First-principles data

rev-vdW-DF2 run on orthorhombic BiNS2F6 in Cmmm, no. 65 finished: E_f = -1.30 eV/atom
SevenNet-l3i5 (machine-learned potential) run on monoclinic La2Cr2C3 in C2/m, no. 12 finished: E_f = -0.31 eV/atom
BEEF-vdW run on orthorhombic SnSTe in Aem2, no. 39 (remark: doubtful: it includes the strain energy of another functional's geometry) finished: E_f = -0.16 eV/atom
r²SCAN run on monoclinic Sn4C5 in C2/m, no. 12 (remark: doubtful: it includes the strain energy of another functional's geometry) finished: E_f = 1.61 eV/atom
PET-OMat-S (machine-learned potential) run on trigonal WSn4C5 in P3m1, no. 156 finished: E_f = 0.81 eV/atom
BEEF-vdW run on tetragonal UPTe in P4/nmm, no. 129 (remark: doubtful) finished: E_f = -0.73 eV/atom
SevenNet-0 (machine-learned potential) run on orthorhombic Hf2Nb3WN6 in Amm2, no. 38 finished: E_f = -1.09 eV/atom
HSE06 run on tetragonal CuNb2O6 in P42/mnm, no. 136 finished: E_f = -2.25 eV/atom